DFT results

r²SCAN+rVV10 gives Rb2HfS4 (Pbca) a hafnium electric field gradient (Vzz) of 14.3 ×10²¹ V/m², an EFG asymmetry parameter η at the Hf site of 0.64, a Hf quadrupolar coupling magnitude of 1163 MHz and a max. NQR freq. (Hf) of 238 MHz. r²SCAN+rVV10 predicts that Cd5ZnBr12 (cadmium zinc bromide) (C2/m) has a zinc electric field gradient (Vzz) of 0.177 ×10²¹ V/m², an EFG asymmetry parameter η at the Zn site of 0.02, a Zn quadrupolar coupling magnitude of 0.523 MHz and a max. NQR freq. (Zn) of 0.157 MHz. DFT (r2SCAN) gives La2BiInO7 (lanthanum bismuth indium oxide) (Imma) a bismuth electric field gradient (Vzz) of 28.2 ×10²¹ V/m², an EFG asymmetry parameter η at the Bi site of 0.35, a Bi quadrupolar coupling magnitude of 287 MHz, a max. NQR freq. (Bi) of 47.4 MHz, an indium electric field gradient (Vzz) of 10.6 ×10²¹ V/m² and an EFG asymmetry parameter η at the In site of 0.85. DFT (r2SCAN) gives intermetallic Zr2Be2Tl (Cmmm) a zirconium electric field gradient (Vzz) of 0.94 ×10²¹ V/m², an EFG asymmetry parameter η at the Zr site of 0.28, a Zr quadrupolar coupling magnitude of 3.98 MHz, a max. NQR freq. (Zr) of 1.18 MHz, a beryllium electric field gradient (Vzz) of 0.27 ×10²¹ V/m² and an EFG asymmetry parameter η at the Be site of 0.04. DFT (r2SCAN) predicts that intermetallic AgGa4Al5 (C2/m) has a silver electric field gradient (Vzz) of -1.39 ×10²¹ V/m² and an EFG asymmetry parameter η at the Ag site of 0.03. r²SCAN+rVV10 predicts that K2PbHfTe4 (potassium lead hafnium telluride) (P2/m) has a lead electric field gradient (Vzz) of 5.20 ×10²¹ V/m², an EFG asymmetry parameter η at the Pb site of 0.11, a hafnium electric field gradient (Vzz) of -14.3 ×10²¹ V/m², an EFG asymmetry parameter η at the Hf site of 0.07, a Hf quadrupolar coupling magnitude of 1161 MHz and a max. NQR freq. (Hf) of 249 MHz. DFT (r2SCAN) predicts that ordered ScMg0.5Zn1.5 (P-3m1) has a magnesium electric field gradient (Vzz) of 0.24 ×10²¹ V/m², an EFG asymmetry parameter η at the Mg site of 0.00, a Mg quadrupolar coupling magnitude of 1.15 MHz and a max. NQR freq. (Mg) of 0.345 MHz. r²SCAN+U gives Sr2CuF6 (strontium copper fluoride) (I4/mmm) a strontium electric field gradient (Vzz) of 2.27 ×10²¹ V/m², an EFG asymmetry parameter η at the Sr site of 0.00, a Sr quadrupolar coupling magnitude of 16.8 MHz, a max. NQR freq. (Sr) of 2.80 MHz, a copper electric field gradient (Vzz) of 26.1 ×10²¹ V/m² and an EFG asymmetry parameter η at the Cu site of 0.00. DFT (r2SCAN) gives AgCuAl2S4 (I-42m) a silver electric field gradient (Vzz) of -3.99 ×10²¹ V/m², an EFG asymmetry parameter η at the Ag site of 0.00, a copper electric field gradient (Vzz) of -3.05 ×10²¹ V/m², an EFG asymmetry parameter η at the Cu site of 0.00, a Cu quadrupolar coupling magnitude of 16.2 MHz and a max. NQR freq. (Cu) of 8.10 MHz. r²SCAN+U+rVV10 gives KBiVCl6 (potassium bismuth vanadium chloride) (P-31c) a chlorine electric field gradient (Vzz) of -8.03 ×10²¹ V/m², an EFG asymmetry parameter η at the Cl site of 0.78, a Cl quadrupolar coupling magnitude of 15.9 MHz and a max. NQR freq. (Cl) of 8.69 MHz. DFT (r2SCAN) gives SnSc4N2S (P-6m2) a sulfur electric field gradient (Vzz) of 3.41 ×10²¹ V/m², an EFG asymmetry parameter η at the S site of 0.00, a S quadrupolar coupling magnitude of 5.71 MHz and a max. NQR freq. (S) of 2.86 MHz. DFT (r2SCAN) gives intermetallic ScMg2Ga (P4/mmm) a scandium electric field gradient (Vzz) of 1.48 ×10²¹ V/m², an EFG asymmetry parameter η at the Sc site of 0.00, a Sc quadrupolar coupling magnitude of 7.85 MHz, a max. NQR freq. (Sc) of 1.68 MHz, a magnesium electric field gradient (Vzz) of 0.95 ×10²¹ V/m² and an EFG asymmetry parameter η at the Mg site of 0.49. DFT (r2SCAN) predicts that BaBeUN3 (P21/m) has a barium electric field gradient (Vzz) of -15.9 ×10²¹ V/m², an EFG asymmetry parameter η at the Ba site of 0.50, a Ba quadrupolar coupling magnitude of 90.9 MHz, a max. NQR freq. (Ba) of 47.3 MHz, a beryllium electric field gradient (Vzz) of -0.61 ×10²¹ V/m² and an EFG asymmetry parameter η at the Be site of 0.04. r²SCAN+rVV10 gives EuLu2Se4 (europium lutetium selenide) (Pnma) a europium electric field gradient (Vzz) of 1.46 ×10²¹ V/m², an EFG asymmetry parameter η at the Eu site of 0.75, a Eu quadrupolar coupling magnitude of 31.8 MHz and a max. NQR freq. (Eu) of 8.76 MHz. r²SCAN+rVV10 gives KCaAt3 (Cmcm) a potassium electric field gradient (Vzz) of 0.42 ×10²¹ V/m², an EFG asymmetry parameter η at the K site of 0.11, a K quadrupolar coupling magnitude of 0.607 MHz, a max. NQR freq. (K) of 0.304 MHz, a calcium electric field gradient (Vzz) of 0.28 ×10²¹ V/m² and an EFG asymmetry parameter η at the Ca site of 0.42. DFT (r2SCAN) predicts that intermetallic Sc2RhGa (P4/mmm) has a gallium electric field gradient (Vzz) of -0.05 ×10²¹ V/m², an EFG asymmetry parameter η at the Ga site of 0.00, a Ga quadrupolar coupling magnitude of 0.212 MHz and a max. NQR freq. (Ga) of 0.106 MHz.